First-principles data

SrLaPt2P2 (P-3m1) by r2SCAN (remark: metallic, and in good metals electrons carry most of the heat) => electronic thermal conductivity κe at room temperature estimated using the Wiedemann-Franz law 34 W/(m K), bulk-to-shear modulus ratio 2.20, P-wave velocity VP 4.38 km/s, speed of sound (transverse waves) 2.33 km/s, average speed of sound 2.61 km/s, Debye temperature 279 K, minimum lattice thermal conductivity κ_min 0.65 W/(m K)
SrScPt2Ga2 (P-3m1) by r2SCAN (remark: metallic, and in good metals electrons carry most of the heat) => electronic thermal conductivity κe at room temperature estimated using the Wiedemann-Franz law 32 W/(m K), bulk-to-shear modulus ratio 2.82, P-wave velocity VP 3.81 km/s, speed of sound (transverse waves) 1.87 km/s, average speed of sound 2.10 km/s, Debye temperature 228 K, minimum lattice thermal conductivity κ_min 0.56 W/(m K)
CaPdSi (P21/c) by r2SCAN (remark: metallic, and in good metals electrons carry most of the heat) => electronic thermal conductivity κe at room temperature estimated using the Wiedemann-Franz law 11 W/(m K), bulk-to-shear modulus ratio 1.91, P-wave velocity VP 4.81 km/s, speed of sound (transverse waves) 2.67 km/s, average speed of sound 2.98 km/s, Debye temperature 329 K, minimum lattice thermal conductivity κ_min 0.78 W/(m K)
β-Nb2C (P-31m) by r2SCAN (remark: metallic, and in good metals electrons carry most of the heat) => electronic thermal conductivity κe at room temperature estimated using the Wiedemann-Franz law 20 W/(m K), bulk-to-shear modulus ratio 1.99, P-wave velocity VP 7.33 km/s, speed of sound (transverse waves) 4.02 km/s, average speed of sound 4.48 km/s, Debye temperature 553 K, minimum lattice thermal conductivity κ_min 1.5 W/(m K); vs measured: NbC0.5 (alloy, rhombic): Debye temperature 662 K (calorimetric)
Sc2HfAl (P4/mmm) by r2SCAN (remark: metallic, and in good metals electrons carry most of the heat) => electronic thermal conductivity κe at room temperature estimated using the Wiedemann-Franz law 17 W/(m K), bulk-to-shear modulus ratio 1.64, P-wave velocity VP 5.09 km/s, speed of sound (transverse waves) 2.96 km/s, average speed of sound 3.28 km/s, Debye temperature 352 K, minimum lattice thermal conductivity κ_min 0.80 W/(m K)
MgIr2Sn2 (P-3m1) by r2SCAN (remark: metallic, and in good metals electrons carry most of the heat) => electronic thermal conductivity κe at room temperature estimated using the Wiedemann-Franz law 52 W/(m K), bulk-to-shear modulus ratio 2.35, P-wave velocity VP 4.39 km/s, speed of sound (transverse waves) 2.28 km/s, average speed of sound 2.56 km/s, Debye temperature 286 K, minimum lattice thermal conductivity κ_min 0.70 W/(m K)
Zr2PdCu3In2 (P-4m2) by r2SCAN (remark: metallic, and in good metals electrons carry most of the heat) => electronic thermal conductivity κe at room temperature estimated using the Wiedemann-Franz law 38 W/(m K), bulk-to-shear modulus ratio 2.66, P-wave velocity VP 4.80 km/s, speed of sound (transverse waves) 2.40 km/s, average speed of sound 2.70 km/s, Debye temperature 314 K, minimum lattice thermal conductivity κ_min 0.82 W/(m K)
TiAl3-type TaPd3 by r2SCAN (remark: metallic, and in good metals electrons carry most of the heat) => electronic thermal conductivity κe at room temperature estimated using the Wiedemann-Franz law 74 W/(m K), bulk-to-shear modulus ratio 2.50, P-wave velocity VP 5.09 km/s, speed of sound (transverse waves) 2.60 km/s, average speed of sound 2.91 km/s, Debye temperature 350 K, minimum lattice thermal conductivity κ_min 0.93 W/(m K)
Y3GaO (Pm-3m) by r2SCAN (remark: metallic, and in good metals electrons carry most of the heat) => electronic contribution to the thermal conductivity (WF law, PBEsol, 300 K) 30 W/(m K), bulk-to-shear modulus ratio 1.72, P-wave velocity VP 5.33 km/s, speed of sound (transverse waves) 3.05 km/s, average speed of sound 3.39 km/s, Debye temperature 368 K, minimum lattice thermal conductivity κ_min 0.85 W/(m K)
TiNbB4 (Immm) by r2SCAN (remark: metallic, and in good metals electrons carry most of the heat) => electronic thermal conductivity κe at room temperature estimated using the Wiedemann-Franz law 120 W/(m K), bulk-to-shear modulus ratio 1.13, P-wave velocity VP 10.3 km/s, speed of sound (transverse waves) 6.56 km/s, average speed of sound 7.21 km/s, Debye temperature 1037 K, minimum lattice thermal conductivity κ_min 3.0 W/(m K)
Y2CuAuAl6 (P4mm) by r2SCAN (remark: metallic, and in good metals electrons carry most of the heat) => electronic thermal conductivity κe at room temperature estimated using the Wiedemann-Franz law 47 W/(m K), bulk-to-shear modulus ratio 2.03, P-wave velocity VP 5.47 km/s, speed of sound (transverse waves) 2.99 km/s, average speed of sound 3.33 km/s, Debye temperature 373 K, minimum lattice thermal conductivity κ_min 0.90 W/(m K)
BaTl2 (P63/mmc) by r2SCAN (remark: metallic, and in good metals electrons carry most of the heat) => electronic thermal conductivity κe at room temperature estimated using the Wiedemann-Franz law 19 W/(m K), bulk-to-shear modulus ratio 1.53, P-wave velocity VP 2.57 km/s, speed of sound (transverse waves) 1.52 km/s, average speed of sound 1.68 km/s, Debye temperature 153 K, minimum lattice thermal conductivity κ_min 0.29 W/(m K)
Y2PtAl3 (R-3m) by r2SCAN (remark: metallic, and in good metals electrons carry most of the heat) => electronic thermal conductivity κe at room temperature estimated using the Wiedemann-Franz law 31 W/(m K), bulk-to-shear modulus ratio 1.68, P-wave velocity VP 5.39 km/s, speed of sound (transverse waves) 3.10 km/s, average speed of sound 3.45 km/s, Debye temperature 383 K, minimum lattice thermal conductivity κ_min 0.90 W/(m K)
Ca2CoAl4Ge2 (I4/mmm) by r2SCAN (remark: metallic, and in good metals electrons carry most of the heat) => electronic thermal conductivity κe at room temperature estimated using the Wiedemann-Franz law 22 W/(m K), bulk-to-shear modulus ratio 1.40, P-wave velocity VP 6.18 km/s, speed of sound (transverse waves) 3.74 km/s, average speed of sound 4.13 km/s, Debye temperature 463 K, minimum lattice thermal conductivity κ_min 1.1 W/(m K)
Co6Ge2Si (Amm2) by r2SCAN (remark: metallic, and in good metals electrons carry most of the heat) => electronic contribution to the thermal conductivity (WF law, PBEsol, 300 K) 6.1 W/(m K), bulk-to-shear modulus ratio 2.35, P-wave velocity VP 5.98 km/s, speed of sound (transverse waves) 3.12 km/s, average speed of sound 3.49 km/s, Debye temperature 462 K, minimum lattice thermal conductivity κ_min 1.3 W/(m K)
TiIrGa (P-62m) by r2SCAN (remark: metallic, and in good metals electrons carry most of the heat) => κe at room temperature (Wiedemann–Franz, PBEsol+SOC) 7.3 W/(m K), bulk-to-shear modulus ratio 2.18, P-wave velocity VP 5.32 km/s, speed of sound (transverse waves) 2.84 km/s, average speed of sound 3.17 km/s, Debye temperature 383 K, minimum lattice thermal conductivity κ_min 1.0 W/(m K)
Ba2HfTaO6 (Fm-3m) by r2SCAN (remark: metallic, and in good metals electrons carry most of the heat) => electronic thermal conductivity κe at room temperature estimated using the Wiedemann-Franz law 43 W/(m K), bulk-to-shear modulus ratio 1.84, P-wave velocity VP 6.05 km/s, speed of sound (transverse waves) 3.40 km/s, average speed of sound 3.78 km/s, Debye temperature 466 K, minimum lattice thermal conductivity κ_min 1.2 W/(m K)
Sc3Sb2Te (Immm) by r2SCAN+rVV10 (remark: metallic, and in good metals electrons carry most of the heat) => Wiedemann–Franz estimate of the electron thermal conductivity in r2SCAN at room temperature 35 W/(m K), bulk-to-shear modulus ratio 1.62, P-wave velocity VP 4.83 km/s, speed of sound (transverse waves) 2.81 km/s, average speed of sound 3.12 km/s, Debye temperature 317 K, minimum lattice thermal conductivity κ_min 0.68 W/(m K)
ZrTiAg (P4/nmm) by r2SCAN (remark: metallic, and in good metals electrons carry most of the heat) => electronic thermal conductivity κe at room temperature estimated using the Wiedemann-Franz law 23 W/(m K), bulk-to-shear modulus ratio 2.65, P-wave velocity VP 4.82 km/s, speed of sound (transverse waves) 2.42 km/s, average speed of sound 2.71 km/s, Debye temperature 301 K, minimum lattice thermal conductivity κ_min 0.75 W/(m K)
SrMgCu2 (P63/mmc) by r2SCAN (remark: metallic, and in good metals electrons carry most of the heat) => electronic thermal conductivity κe at room temperature estimated using the Wiedemann-Franz law 63 W/(m K), bulk-to-shear modulus ratio 2.41, P-wave velocity VP 3.90 km/s, speed of sound (transverse waves) 2.01 km/s, average speed of sound 2.25 km/s, Debye temperature 236 K, minimum lattice thermal conductivity κ_min 0.55 W/(m K)
IrPtSi2 (Pmc21) by r2SCAN (remark: metallic, and in good metals electrons carry most of the heat) => electronic thermal conductivity κe at room temperature estimated using the Wiedemann-Franz law 32 W/(m K), bulk-to-shear modulus ratio 2.02, P-wave velocity VP 5.30 km/s, speed of sound (transverse waves) 2.90 km/s, average speed of sound 3.23 km/s, Debye temperature 393 K, minimum lattice thermal conductivity κ_min 1.0 W/(m K)
CaYAg2Ga4 (Amm2) by r2SCAN (remark: metallic, and in good metals electrons carry most of the heat) => electronic thermal conductivity κe at room temperature estimated using the Wiedemann-Franz law 30 W/(m K), bulk-to-shear modulus ratio 1.59, P-wave velocity VP 4.57 km/s, speed of sound (transverse waves) 2.67 km/s, average speed of sound 2.97 km/s, Debye temperature 327 K, minimum lattice thermal conductivity κ_min 0.76 W/(m K)
MgAl (P4/mmm) by r2SCAN (remark: metallic, and in good metals electrons carry most of the heat) => electronic thermal conductivity κe at room temperature estimated using the Wiedemann-Franz law 160 W/(m K), bulk-to-shear modulus ratio 1.64, P-wave velocity VP 6.97 km/s, speed of sound (transverse waves) 4.04 km/s, average speed of sound 4.49 km/s, Debye temperature 502 K, minimum lattice thermal conductivity κ_min 1.2 W/(m K)
NdPdGe2 (Cmcm) by r2SCAN (remark: metallic, and in good metals electrons carry most of the heat) => electronic thermal conductivity κe at room temperature estimated using the Wiedemann-Franz law 24 W/(m K), bulk-to-shear modulus ratio 2.67, P-wave velocity VP 4.33 km/s, speed of sound (transverse waves) 2.17 km/s, average speed of sound 2.43 km/s, Debye temperature 265 K, minimum lattice thermal conductivity κ_min 0.64 W/(m K)